aqueous oxidation of the Si-Sb bond of SiH2(OH)-SbH2 (a cluster model of antimony-doped silicon) by H2O2 with NH3, nonconcerted oxidation, 3 additional explicit H₂O, 1 M preformed etchant complex
functional: LC-ωPBE-D3(BJ)/SMD//B3LYP-D4
remark: this method missed its lab check; the change with temperature is unreliable
log₁₀(k_TST/s⁻¹) per bond (80 °C, [preassociated etchant] = 1 M): 3.9

a-InGaZnO (In:Ga:Zn = 1:2:1), O atom (bonded to 1 In, 2 Ga and 1 Zn; 2.41 Å from the defect) at an O vacancy holding two H (charge 0; as two H on metals; the missing O was bonded to 2 In, 1 Ga and 1 Zn; nearest metals Zn at 2.1 Å, In at 2.2 Å, Ga at 2.3 Å, In at 2.4 Å and In at 3.3 Å)
functional: HSE06 on r²SCAN geometries
remark: such values missed their lab check; a learned potential made the glass; the sign means little, as η is near 1
¹⁷O quadrupolar coupling constant C_Q: -2.97 MHz